Zn<sub>2</sub>Ni<sub>9</sub>Ta in P4/mmm, no. 123, Ga at the Zn position (Ga<sub>Zn</sub>), 1 in 8 by SOGGA (remark: doubtful: it includes the strain energy of another functional's geometry) -> substitution energy -0.9 eV
Sn<sub>5</sub>Ge<sub>7</sub> in P-4m2, no. 115, P at the Ge position (P<sub>Ge</sub>) (site 4 of 4), 1 in 14 by PBEsol -> substitution energy 0.3 eV
zinc-blende InAs in F-43m, C substituting for As, 1 in 16 by MACE-MPA-0 (machine-learned potential) -> substitution energy 2.7 eV
Cu<sub>2</sub>Ag<sub>3</sub> in P4/mmm, no. 123, Cd at the Ag position (Cd<sub>Ag</sub>) (next to 12 Ag), 1 in 24 by r2SCAN+rVV10 -> substitution energy -0.3 eV